Computed values

Calculations on a Zn atom (bonded to 4 O; 3.97 Å from the defect) at an O vacancy holding one H (charge +1; as H on metal; the missing O was bonded to 1 In and 2 Zn; nearest metals Zn at 1.5 Å, Zn at 1.6 Å, In at 2.5 Å, Ga at 2.9 Å and Zn at 3.4 Å) in low-density non-crystalline InGaZnO4 (mass density 5.53 g/cm³) with DFT (r2SCAN) (remark: not checked against measurements; a learned potential made the glass; without the cell's charged background, about 0.2 eV higher per unit of positive charge; with the core hole its sign may differ) yield a Zn 1s binding energy shift in the initial-state approximation, relative to the Zn mean in the pristine film of -0.44 eV and a Zn 1s BE shift (initial state only, same atom, defective minus pristine) of -0.07 eV.